r2SCAN run on 4H-silicon carbide, defect pair of magnesium substituting for silicon and titanium substituting for silicon, on the hexagonal site of Si and the quasi-cubic site of Si, net spin 3 μB at charge +1 and 2 μB at charge 0 (remark: the spin is unsure; the pair isn't bound at some charges; one charge would lose its carrier to a band; this method missed its lab check) finished: transition level above valence band (+1/0) = -0.10 eV, transition level below conduction band (+1/0) = 2.71 eV